[DFT (PBEsol)] GaAl in #166: unit-cell parameter a = 2.880 Å, unit-cell parameter c = 14.09 Å
[DFT (PBE)] NaAg2SbS4 in #121: unit-cell parameter a = 6.231 Å, unit-cell parameter c = 10.72 Å
[DFT (PBEsol)] Ga3Te2Se, sheet: unit-cell parameter a = 3.970 Å, b lattice parameter = 22.97 Å, thickness t measured between outermost atomic centres = 5.506 Å
[DFT (PBE)] Ga4B2P5Sb in #156, Zn_Ga defect (site 2 of 4), 1/16 substitution: unit-cell parameter a = 3.728 Å, unit-cell parameter c = 18.79 Å, average of the 4 shortest interatomic distances from the doping site = 2.307 Å, per-atom volume change ΔV/V_0 = -0.205 %
[DFT (r2SCAN)] InAlAs2 in #164, Zn_Al defect, 1/9 substitution: unit-cell parameter a = 3.864 Å, unit-cell parameter c = 6.404 Å, average of the 6 shortest interatomic distances from the doping site = 2.687 Å, per-atom volume change ΔV/V_0 = 0.039 %
[DFT (PBE)] Mg2CdZnO4 in #8, La_Mg defect (site 2 of 2), 1/8 substitution: unit-cell parameter a = 12.37 Å, b lattice parameter = 3.436 Å, unit-cell parameter c = 5.977 Å, average of the 4 shortest interatomic distances from the doping site = 2.287 Å, per-atom volume change ΔV/V_0 = 4.335 %
[DFT-LDA] HfW3Al2C2 in #156: unit-cell parameter a = 3.035 Å, unit-cell parameter c = 13.56 Å
[DFT (PBEsol)] Pb5S4Te in #87: unit-cell parameter a = 9.491 Å, unit-cell parameter c = 6.043 Å, ρ = 7.881 g/cm^3, mean nearest-neighbour distance = 2.915 Å, shortest interatomic distance = 2.890 Å